DFT results

crystal	symmetry	theory	result
orthorhombic C₁₀H₁₀BiN₁₁	Cmc2₁	r2SCAN+rVV10	per-atom electron population of the occupied N(2p) states 3.3; occupied N 2p band centre relative to the VBM -4.39 eV; per-atom electron population of the occupied H(1s) states 0.7; occupied H 1s band centre relative to the VBM -6.24 eV
TaMnRuGe	F-43m	r2SCAN meta-GGA	per-atom electron population of the occupied Ta(5d) states 3.9; occupied Ta 5d band centre relative to the VBM -3.67 eV; per-atom electron population of the occupied Mn(3d) states 6.1; occupied Mn 3d band centre relative to the VBM -1.73 eV; per-atom electron population of the occupied Ru(4d) states 7.4; occupied Ru 4d band centre relative to the VBM -3.57 eV